Calculated properties

amorphous Al2O3 with 7.2 F per nm², reaction Al* + 3 F* + 2 Hhfac(g) → Al vacancy + AlF(hfac)2(g) + 2 HF(g) at a top Al atom (originally bonded to 2 O and 2 F), 1.11 nm² cell
functional: HSE06-D3(BJ)//r²SCAN+rVV10
remark: r2SCAN+rVV10 missed its lab check on which materials etch; one patch of a glass that a learned potential made; the surface is metastable, as it has a lower form
ΔE_rxn per atom removed (overall reaction): 2.18 eV

α-AlF₃(011̄2), five-coordinated site, reaction Al* + 3 F* + 3 Hhfac(g) → Al vacancy + Al(hfac)3(g) + 3 HF(g) at a top Al atom (originally bonded to 5 F), 1.92 nm² slab cell
functional: rev-vdW-DF2//r²SCAN+rVV10
remark: r2SCAN+rVV10 missed its lab check on which materials etch
ΔE_rxn per atom removed (overall reaction): 3.54 eV

amorphous HfO2 with 6.7 F per nm², reaction Hf* + 4 F* + HBr(g) → Hf vacancy + HfF3Br(g) + HF(g) at a top Hf atom (originally bonded to 5 F and 1 O), 1.19 nm² cell
functional: ωB97M-V//r²SCAN+rVV10
remark: r2SCAN+rVV10 missed its lab check on which materials etch; one patch of a glass that a learned potential made; the surface is metastable, as it has a lower form
ΔE_rxn per atom removed (overall reaction): 4.67 eV